{"compound": "monoclinic Na2Si2O5", "space_group": "P21/c", "method": "HSE", "computed least direct gap [eV]": 6.44}
{"compound": "monoclinic ordered In0.75Ga0.25N", "space_group": "Cm", "method": "HSE", "computed least direct gap [eV]": 1.04}
{"compound": "MgBe4TeSe4", "space_group": "Cc", "method": "HSE", "computed least direct gap [eV]": 4.19, "computed band gap with spin-orbit coupling [eV]": 3.75}
{"compound": "triclinic GeTa2O6", "space_group": "P1", "method": "r2SCANh", "computed least direct gap [eV]": 3.56, "density [g/cm³]": 6.93, "energy above competing phases [meV/atom]": 121}
{"compound": "tetragonal Cs2Li4SrGe16Si8P24", "space_group": "P4/m", "method": "HSE", "computed least direct gap [eV]": 2.06}
{"compound": "orthorhombic Bi2MoO6", "space_group": "Aea2", "method": "HSE", "computed least direct gap [eV]": 3.51, "density [g/cm³]": 7.85, "energy above competing phases [meV/atom]": -4, "experimental value": "Bi2MoO6 (γ, Pca21): density 8.25 g/cm³ (X-ray density, X-ray diffraction)"}
{"compound": "rhombohedral BiFeO3", "space_group": "R3c", "method": "r2SCAN+U", "computed least direct gap [eV]": 2.70}
{"compound": "HfPo2O6", "space_group": "P42/mnm", "method": "r²SCAN", "computed least direct gap [eV]": 2.53}
{"compound": "monoclinic ordered Cs0.5Li1.5Si2O5", "space_group": "C2/m", "method": "HSE", "computed least direct gap [eV]": 6.36}
{"compound": "orthorhombic BeTe", "space_group": "Pnnm", "method": "r2SCAN+rVV10", "computed least direct gap [eV]": 2.47, "experimental value": "BeTe (zinc blende, F-43m): smallest direct gap 4.1 eV (300 K, optical reflection)"}
{"compound": "triclinic Li4Mg24Zn8Hf3O40", "space_group": "P1", "method": "HSE", "computed least direct gap [eV]": 5.13}
{"compound": "BiGaO3", "space_group": "Cmc21", "method": "HSE", "computed least direct gap [eV]": 4.18}
{"compound": "cubic Ag3ReO4Te", "space_group": "P213", "method": "HSE", "computed least direct gap [eV]": 2.24, "computed band gap with spin-orbit coupling [eV]": 2.02}
{"compound": "monoclinic HgBe4Te5", "space_group": "C2", "method": "HSE", "computed least direct gap [eV]": 2.44, "computed band gap with spin-orbit coupling [eV]": 2.11}
{"compound": "orthorhombic CuMg2BS4", "space_group": "Pmn21", "method": "HSE", "computed least direct gap [eV]": 3.84}
{"compound": "orthorhombic CuMg2AlS4", "space_group": "Pmn21", "method": "HSE", "computed least direct gap [eV]": 3.57}
{"compound": "rhombohedral Mg9Ge2S8", "space_group": "R3m", "method": "HSE", "computed least direct gap [eV]": 1.66, "computed band gap with spin-orbit coupling [eV]": 1.07}
{"compound": "orthorhombic Zn3B4O9", "space_group": "Cmm2", "method": "HSE", "computed least direct gap [eV]": 5.83, "density [g/cm³]": 4.95, "energy above competing phases [meV/atom]": 114, "experimental value": "Zn3B4O9 (phase not stated): density 3.64 g/cm³ (powder, amorphous)"}
{"compound": "chalcopyrite CuAlS2", "method": "r2SCANh", "computed least direct gap [eV]": 3.01, "density [g/cm³]": 3.49, "experimental value": "band gap 3.49 eV (chalcopyrite, direct), density 3.47 g/cm³ (chalcopyrite)"}
{"compound": "dry ice (CO2)", "method": "HSE", "computed least direct gap [eV]": 8.73}
{"compound": "Ag2CdSnSe2S2", "space_group": "Pc", "method": "HSE", "computed least direct gap [eV]": 1.30}
{"compound": "Hf2GeAsS4", "space_group": "P-3m1", "method": "HSE", "computed least direct gap [eV]": 1.60, "computed band gap with spin-orbit coupling [eV]": 0.70, "density [g/cm³]": 5.05, "energy above competing phases [meV/atom]": 14}
{"compound": "half-Heusler TiNiSn", "space_group": "F-43m", "method": "r²SCAN", "computed least direct gap [eV]": 1.36}
{"compound": "hexagonal SrLaMnAlO6", "space_group": "P63/mmc", "method": "HSE", "computed least direct gap [eV]": 3.56}